DFT results

compound	symmetry	system	functional	E_f [eV]
Cu3BiS4	I-42m	neutral vacancy on the S sublattice, S-rich	DFT-r2SCAN	0.43